At the RPBE//rev-vdW-DF2 level, the reaction MoCp2Cl2* → MoCpCl2* + (Cp)* on Mo(110) precovered with 6.8 Cl per nm² (1.75 nm² cell) (remark: the path may rise further; any barrier to entering the layer is left out; only an estimate, as no saddle converged) shows a transition-state energy referenced to the vapor-phase reactant of 2.44 eV. At the r2SCAN meta-GGA level, an O atom (bonded to 1 In, 1 Ga and 1 Zn; 3.88 Å from the defect) at an O vacancy (charge +2; the missing O was bonded to 3 In; nearest metals In at 2.5 Å, In at 2.6 Å, In at 3.0 Å, Zn at 3.2 Å and Zn at 3.4 Å) in a-In–Ga–Zn–O with cation ratio In:Ga:Zn = 3:1:2 (remark: not checked against measurements; a learned potential made the glass; without the cell's charged background, about 0.2 eV higher per unit of positive charge; with the core hole its sign may differ) shows an O 1s XPS binding energy shift (initial-state approximation) referenced to the mean of all O sites in the defect-free film of 0.02 eV and an initial-state ΔBE(O 1s) vs. the same atom without the defect of -0.19 eV. At the r2SCAN meta-GGA level, the Al_Ga–Nᵢ center in hexagonal gallium nitride (charge +2, C1 symmetry, atom: the defect's N, with 1 N and 1 Al as neighbours) shows an Einstein frequency along the stiffest axis (all other atoms fixed) of 1387 1/cm, an Einstein wavenumber along the intermediate principal axis (all other atoms fixed) of 280 1/cm and a lowest vibrational wavenumber from the single-atom partial Hessian (all other atoms frozen) of 207 1/cm. According to harmonic transition-state theory on rev-vdW-DF2, the reaction Rh(Me-amd)(CO)2* → Rh(Me-amd)(CO)* + CO* on Rh(111) precovered with 5.1 C2H5 per nm² (1.57 nm² cell, Me-amd: N,N'-dimethylacetamidinate) (remark: this method missed its lab check on clean surfaces' barriers; a ligand is bound by another atom than usual; may be too fast, as any rise to the separated fragments isn't counted) has a 200 °C forward rate constant, log10(k/s⁻¹) of 12.4, a 300 °C forward rate constant, log10(k/s⁻¹) of 12.6 and a 400 °C forward rate constant, log10(k/s⁻¹) of 12.7.